DFT results

## Pd3FePt4 (P4/mmm, tetragonal)
PET-OMat-S (machine-learned potential) results
lowest optical-branch frequency at the BZ center (negative for an imaginary mode): 40.56 1/cm

## Co5Al (P-62m, hexagonal)
MS-PBEl results
density of states within about 0.2 eV of the Fermi energy: 0.813 states/eV per atom
spin polarization P close to the Fermi level: -56.10 %
largest atomic spin magnetic moment: 1.665 μ_B

## TiSe2 (Pbcn, orthorhombic)
r²SCAN results
mass density: 5.151 g/cm^3
average nearest-neighbour interatomic distance: 2.469 Å
lattice parameter a: 5.727 Å
lattice parameter b: 7.380 Å
unit cell dimension c: 6.280 Å
average distance from the Ti site to its 6 nearest neighbors: 2.558 Å
experimental value: TiSe2 (hexagonal, P-3m1): density 5.26 g/cm³

## MnNi6Zn (P-6m2, hexagonal), -3.6% uniaxial strain parallel to [1-100]
r²SCAN results
mean transverse normal strain: 1.217 %

## VSiSe (P4/nmm, tetragonal)
LDA results
remark: doubtful: it includes the strain energy of another functional's geometry
formation enthalpy: -0.52 eV per atom

## LaZrNO2 (Pmma, orthorhombic), fixed LaTiNO2 cell
PBEsol results
CBM effective mass: 0.46 m_e

## Mo5CrN6 (C2/m, monoclinic), fixed Hf5CrN6 cell
r²SCAN results
remark: doubtful
magnetization M: 0.14 Bohr magnetons per atom

## InGa2AlP4 (I-4)
r²SCAN results
formation enthalpy: -0.53 eV per atom

## MoHf2Se3Te3 (P3m1, trigonal)
LDA results
remark: doubtful: it includes the strain energy of another functional's geometry
formation enthalpy: -0.80 eV per atom

## V2TiSi2C5 (P3m1, trigonal)
PET-OMat-S (machine-learned potential) results
incompressibility: 186 GPa

## CdMgS2 (I-42d, tetragonal), fixed PbMgS2 cell
SCAN+rVV10 results
direction-averaged hole mass mh (harmonic mean): 0.565 m_e

## Sr2CdSb2 (Cmc2_1, orthorhombic)
vdW-DF-cx results
formation enthalpy: -0.94 eV per atom

## Ti2Mn2Co2GaAl (P-4m2, tetragonal)
PET-OMat-S (machine-learned potential) results
C44: 95.46 GPa
Poisson's ratio (Voigt–Reuss–Hill average): 0.290
longitudinal sound speed in the polycrystalline material: 6.351 km s⁻¹
transverse elastic wave velocity in the polycrystal: 3.455 km s⁻¹
θD from the mean sound velocity: 493.8 K

## C12H16NiO2Se8 (P-1)
HSE06+D3(BJ) results
remark: doubtful: it relaxed to a cell whose proportions differ from the given one's by over 8%
mean atomic volume: 13.0 Å^3/atom

## HfO3 (Cmcm), +1% biaxial strain in the (010) plane, other dimensions held
MS0 results
median optical transition energy: 9.939 eV

## MgHg2Zn3Te6 (P3m1)
SevenNet-l3i5 (machine-learned potential) results
C44: 12.35 GPa
Poisson's ratio (Voigt–Reuss–Hill average): 0.331
longitudinal sound speed in the polycrystalline material: 3.080 km s⁻¹
transverse elastic wave velocity in the polycrystal: 1.548 km s⁻¹
θD from the mean sound velocity: 161.3 K